fluorinated alpha-Al2O3(0001), 15.3 F/nm², reaction Al(HCOO)2* + F* → Al vacancy + AlF(HCOO)2(g) at a top Al atom (originally bonded to 3 O and 3 F), cell area 1.37 nm² by rev-vdW-DF2//r²SCAN+rVV10 (remark: not checked against measurements) => etch product desorption energy 2.62 eV